{"formula": "BiInS", "sg": "Pnma", "xc": "r2SCAN+rVV10", "effective mass of electrons [m₀]": 0.15}
{"formula": "C8H22I6N2", "sg": "P-1", "xc": "r2SCAN+rVV10", "Vzz(N) [×10²¹ V/m²]": 0.85, "EFG asymmetry (N)": 0.16, "modulus of the nitrogen nuclear quadrupole coupling e²Qq/h [MHz]": 0.421, "highest NQR transition frequency for N [MHz]": 0.333}
{"formula": "La2Pd5Zn3", "sg": "Ibam", "xc": "DFT-r2SCAN", "intensity reflection coefficient at 450 nm [%]": 49, "intensity reflection coefficient at 550 nm [%]": 50, "intensity reflection coefficient at 633 nm [%]": 54, "intensity reflection coefficient at 650 nm [%]": 55}
{"formula": "ordered SnSe1.5S0.5", "sg": "P-1", "xc": "r2SCAN+rVV10 shifted to the HSE06 gap", "index of refraction for 589 nm light polarized perpendicular to the bc-plane": 3.04, "refractive index at 22° from [001] at a wavelength of 589 nm": 3.23, "index of refraction at 8° to the b-axis for a wavelength of 589 nm": 3.25}
{"formula": "Na4Fe2(PO4)3", "sg": "R-3c", "xc": "r2SCAN+U", "net magnetic moment μ [μB/atom]": 0.00}
{"formula": "Ca2ScPt7As3", "sg": "I-4m2", "xc": "DFT-r2SCAN", "computed VBM–CBM gap [eV]": 0.00}
{"formula": "Cs2PbBr2Cl4", "sg": "I4/mmm", "xc": "r2SCAN+rVV10", "effective mass of electrons [m₀]": 0.40}
{"formula": "La2Zn4GaSi3", "sg": "P-4m2", "xc": "DFT-r2SCAN", "average volume per atom [Å³ per atom]": 18.9}